DFT results

RbNiO6I in No. 149 / DFT-r2SCAN / calculated energy gap: 1.68 eV
ScHf2Fe9 in R-3m / DFT-r2SCAN / DOS near E_F (about ±0.4 eV): 0.533 states/eV per atom / spin polarisation near the Fermi level: -29.09 % / largest local magnetic moment (spin contribution): 2.598 μB